Computed values

r²SCAN+rVV10 predicts that initially bare Ru(0001), after adsorbing 4.0 F per nm² (0.76 nm² cell) (remark: from a provisional projection) has a mean F–Ru pair ICOHP at the fcc adsorption site (added F coordinated by 3 Ru) of -1.37 eV and a F–Ru bond order ⟨ICOBI⟩ for added F with 3-fold Ru coordination in an fcc hollow of 0.16.